Simulation summary

Task: estimate the rev-vdW-DF2//r²SCAN+rVV10 result for a full inhibitor layer of tris(dimethylamino)(methyl)silane (bound by SiMe(NMe2)3 → SiC5H15N2* + C2H6N*) on clean (110) facet of W (1.48 nm² cell, 1.3 molecules per nm²) (remark: r2SCAN+rVV10 missed its lab check on layers' densities and losses).
Answer: mean ΔE$_{rxn}$ per molecule -2.88 eV and adsorption reaction energy of the weakest-bound molecule in the layer (negative = exothermic) -2.26 eV

Task: estimate the r²SCAN+rVV10 result for a full inhibitor layer of 2,2,6,6-tetramethyl-3,5-heptanedione (enol) (bound by Hthd + OH* → C11H19O2* + H2O) on a-Al$_{2}$O$_{3}$ with an OH site density of 7.2 sites/nm² (1.11 nm² cell, 1.8 molecules per nm²) (remark: this method missed its lab check on layers' densities and losses; one patch of a glass that a learned potential made; the slab has a lower form).
Answer: mean ΔE$_{rxn}$ per molecule -0.86 eV and adsorption reaction energy of the weakest-bound molecule in the layer (negative = exothermic) -0.84 eV

Q: What does r²SCAN+rVV10 give for a full inhibitor layer of (tert-butyl)(dimethylamino)dimethylsilane (bound by SiMe2(tBu)(NMe2) + H* → SiC6H15* + C2H7N) on a-SiO$_{2}$ with an OH site density of 4.1 sites/nm² (1.45 nm² cell, 2.1 molecules per nm²) (remark: this method missed its lab check on layers' densities and losses; one patch of a glass that a learned potential made; the slab has a lower form)?
A: The mean ΔE$_{rxn}$ per molecule is -0.99 eV and the adsorption reaction energy of the weakest-bound molecule in the layer (negative = exothermic) is -0.75 eV.

Task: estimate the rev-vdW-DF2//r²SCAN+rVV10 result for a full inhibitor layer of (dimethylamino)trimethylsilane (bound by SiMe3(NMe2) + H* → SiC3H9* + C2H7N) on model native oxide of Mo: a-MoO$_{3}$, 4.1 OH nm⁻² (1.46 nm² cell, 2.7 molecules per nm²) (remark: r2SCAN+rVV10 missed its lab check on layers' densities and losses; one patch of a glass that a learned potential made).
Answer: mean ΔE$_{rxn}$ per molecule -0.84 eV and adsorption reaction energy of the weakest-bound molecule in the layer (negative = exothermic) -0.69 eV

Q: What does RPBE//r²SCAN+rVV10 give for a full inhibitor layer of 1,3-dimethylimidazol-2-ylidene (bound by IMe → C5H7N2* + ½ H2) on pristine (100) surface of TiN (1.78 nm² cell, 3.4 molecules per nm²) (remark: r2SCAN+rVV10 missed its lab check on layers' densities and losses)?
A: The mean ΔE$_{rxn}$ per molecule is 0.30 eV and the adsorption reaction energy of the weakest-bound molecule in the layer (negative = exothermic) is 1.20 eV.

Task: estimate the ωB97M-V//r²SCAN+rVV10 result for a full inhibitor layer of 2,2,6,6-tetramethyl-3,5-heptanedione (enol) (bound by Hthd + OH* → C11H19O2* + H2O) on a-HfO$_{2}$ with an OH site density of 6.7 sites/nm² (1.19 nm² cell, 1.7 molecules per nm²) (remark: r2SCAN+rVV10 missed its lab check on layers' densities and losses; one patch of a glass that a learned potential made).
Answer: mean ΔE$_{rxn}$ per molecule -1.05 eV and adsorption reaction energy of the weakest-bound molecule in the layer (negative = exothermic) -1.09 eV

Q: What does r²SCAN+rVV10 give for a full inhibitor layer of pyridine (bound by pyridine → pyridine*) on m-ZrO$_{2}$(-111) hydroxylated with 4.5 bridging OH nm⁻² (1.33 nm² cell, 3.8 molecules per nm²) (remark: this method missed its lab check on layers' densities and losses; this layer may not form)?
A: The mean ΔE$_{rxn}$ per molecule is -1.19 eV and the adsorption reaction energy of the weakest-bound molecule in the layer (negative = exothermic) is -1.08 eV.

Q: What does optB88-vdW//r²SCAN+rVV10 give for a full inhibitor layer of acetylacetone (enol) (bound by Hacac + OH* → C5H7O2* + H2O) on a-Ta$_{2}$O$_{5}$ with an OH site density of 4.7 sites/nm² (1.27 nm² cell, 3.1 molecules per nm²) (remark: r2SCAN+rVV10 missed its lab check on layers' densities and losses; one patch of a glass that a learned potential made; the slab has a lower form)?
A: The mean ΔE$_{rxn}$ per molecule is -0.53 eV and the adsorption reaction energy of the weakest-bound molecule in the layer (negative = exothermic) is -0.18 eV.

Q: What does optB88-vdW//r²SCAN+rVV10 give for a full inhibitor layer of (dimethylamino)trimethylsilane (bound by SiMe3(NMe2) + H* → SiC3H9* + C2H7N) on Si(100)-(2×1):OH,H (one pair per dimer, OH confined to one side of the dimer row) (1.18 nm² cell, 3.4 molecules per nm²) (remark: r2SCAN+rVV10 missed its lab check on layers' densities and losses)?
A: The mean ΔE$_{rxn}$ per molecule is -0.97 eV and the adsorption reaction energy of the weakest-bound molecule in the layer (negative = exothermic) is -1.06 eV.

Task: estimate the r²SCAN+rVV10 result for a full inhibitor layer of ethanol (bound by EtOH → C2H5O* + ½ H2) on bare Cu(111) (1.48 nm² cell, 4.7 molecules per nm²) (remark: this method missed its lab check on layers' densities and losses).
Answer: mean ΔE$_{rxn}$ per molecule -0.51 eV and adsorption reaction energy of the weakest-bound molecule in the layer (negative = exothermic) -0.37 eV

Q: What does r²SCAN+rVV10 give for a full inhibitor layer of (dimethylamino)trimethylsilane (bound by SiMe3(NMe2) + H* → SiC3H9* + C2H7N) on disordered RuO2 layer on Ru(0001), with 3.8 OH per nm² (a model of ruthenium's native oxide) (1.57 nm² cell, 2.5 molecules per nm²) (remark: this method missed its lab check on layers' densities and losses; one patch of a glass that a learned potential made)?
A: The mean ΔE$_{rxn}$ per molecule is -0.93 eV and the adsorption reaction energy of the weakest-bound molecule in the layer (negative = exothermic) is -0.50 eV.

Q: What does optB88-vdW//r²SCAN+rVV10 give for a full inhibitor layer of trimethoxy(phenyl)silane (bound by SiPh(OMe)3 + H* → SiC8H11O2* + CH4O) on a-Si$_{3}$N$_{4}$ surface bearing 4.3 NH$_{2}$ groups and 4.3 NH groups per nm² (1.16 nm² cell, 1.7 molecules per nm²) (remark: r2SCAN+rVV10 missed its lab check on layers' densities and losses; one patch of a glass that a learned potential made; the slab has a lower form; this layer may not form)?
A: The mean ΔE$_{rxn}$ per molecule is -0.60 eV and the adsorption reaction energy of the weakest-bound molecule in the layer (negative = exothermic) is -0.57 eV.

Q: What does r²SCAN+rVV10 give for a full inhibitor layer of acetylacetone (enol) (bound by Hacac → C5H7O2* + ½ H2) on bare Ru(0001) (1.57 nm² cell, 2.5 molecules per nm²) (remark: this method missed its lab check on layers' densities and losses)?
A: The mean ΔE$_{rxn}$ per molecule is -1.94 eV and the adsorption reaction energy of the weakest-bound molecule in the layer (negative = exothermic) is -1.13 eV.

Task: estimate the optB88-vdW//r²SCAN+rVV10 result for a full inhibitor layer of aniline (bound by aniline → C6H6N* + H*) on bare NiSi(010), in the setting Pnma, whose b is the shortest axis (1.13 nm² cell, 2.7 molecules per nm²) (remark: r2SCAN+rVV10 missed its lab check on layers' densities and losses; the slab has a lower form).
Answer: mean ΔE$_{rxn}$ per molecule -1.55 eV and adsorption reaction energy of the weakest-bound molecule in the layer (negative = exothermic) -1.21 eV

Q: What does HSE06-D3(BJ)//r²SCAN+rVV10 give for a full inhibitor layer of (dimethylamino)trimethylsilane (bound by SiMe3(NMe2) + H* → SiC3H9* + C2H7N) on Si0.5Ge0.5(100)-(2×1), with one H on each dimer atom (1.22 nm² cell, 2.4 molecules per nm²) (remark: r2SCAN+rVV10 missed its lab check on layers' densities and losses; this layer may not form)?
A: The mean ΔE$_{rxn}$ per molecule is -0.20 eV and the adsorption reaction energy of the weakest-bound molecule in the layer (negative = exothermic) is 0.02 eV.

Task: estimate the r²SCAN+rVV10 result for a full inhibitor layer of trimethoxy(propyl)silane (bound by Si(nPr)(OMe)3 + H* → SiC5H13O2* + CH4O) on Cu$_{2}$O(100) with 5.6 bridging OH/nm² (model of native copper oxide) (1.43 nm² cell, 2.1 molecules per nm²) (remark: this method missed its lab check on layers' densities and losses; this layer may not form).
Answer: mean ΔE$_{rxn}$ per molecule -0.85 eV and adsorption reaction energy of the weakest-bound molecule in the layer (negative = exothermic) -0.67 eV

Q: What does r²SCAN+rVV10 give for a full inhibitor layer of trimethoxy(propyl)silane (bound by Si(nPr)(OMe)3 → SiC5H13O2* + CH3O*) on bare C54-TiSi$_{2}$(001) slab (1.57 nm² cell, 1.3 molecules per nm²) (remark: this method missed its lab check on layers' densities and losses; sensitive to the site; the slab has a lower form)?
A: The mean ΔE$_{rxn}$ per molecule is -2.67 eV and the adsorption reaction energy of the weakest-bound molecule in the layer (negative = exothermic) is -2.70 eV.

Task: estimate the r²SCAN+rVV10 result for a full inhibitor layer of butanal (bound by butanal → C4H7O* + ½ H2) on bare Co(0001) (1.47 nm² cell, 6.1 molecules per nm²) (remark: this method missed its lab check on layers' densities and losses).
Answer: mean ΔE$_{rxn}$ per molecule -0.88 eV and adsorption reaction energy of the weakest-bound molecule in the layer (negative = exothermic) -0.89 eV

Task: estimate the HSE06-D3(BJ)//r²SCAN+rVV10 result for a full inhibitor layer of ethanol (bound by EtOH + OH* → C2H5O* + H2O) on amorphous WO$_{3}$ with an OH density of 4.1 nm⁻², as a model of native W oxide (1.46 nm² cell, 3.4 molecules per nm²) (remark: r2SCAN+rVV10 missed its lab check on layers' densities and losses; another form might fill its gaps; one patch of a glass that a learned potential made; this layer may not form).
Answer: mean ΔE$_{rxn}$ per molecule -0.24 eV and adsorption reaction energy of the weakest-bound molecule in the layer (negative = exothermic) 0.01 eV

Q: What does r²SCAN+rVV10 give for a full inhibitor layer of (dimethylamino)trimethylsilane (bound by SiMe3(NMe2) + H* → SiC3H9* + C2H7N) on dimerized Ge(100)-(2×1) surface saturated with one H atom per dimer atom (1.28 nm² cell, 3.1 molecules per nm²) (remark: this method missed its lab check on layers' densities and losses; the full layer is unfavourable at 200 °C and 100 Pa; this layer may not form)?
A: The mean ΔE$_{rxn}$ per molecule is 0.07 eV and the adsorption reaction energy of the weakest-bound molecule in the layer (negative = exothermic) is 0.36 eV.

Q: What does rev-vdW-DF2//r²SCAN+rVV10 give for a full inhibitor layer of acetone (bound by acetone → C3H5O* + ½ H2) on clean (110) facet of Mo (1.54 nm² cell, 4.6 molecules per nm²) (remark: r2SCAN+rVV10 missed its lab check on layers' densities and losses)?
A: The mean ΔE$_{rxn}$ per molecule is -1.59 eV and the adsorption reaction energy of the weakest-bound molecule in the layer (negative = exothermic) is -1.14 eV.

Task: estimate the r²SCAN+rVV10 result for a full inhibitor layer of ethanol (bound by EtOH + OH* → C2H5O* + H2O) on a-TiO$_{2}$ with an OH site density of 4.1 sites/nm² (1.46 nm² cell, 4.1 molecules per nm²) (remark: this method missed its lab check on layers' densities and losses; one patch of a glass that a learned potential made; sensitive to the site).
Answer: mean ΔE$_{rxn}$ per molecule -0.14 eV and adsorption reaction energy of the weakest-bound molecule in the layer (negative = exothermic) 0.07 eV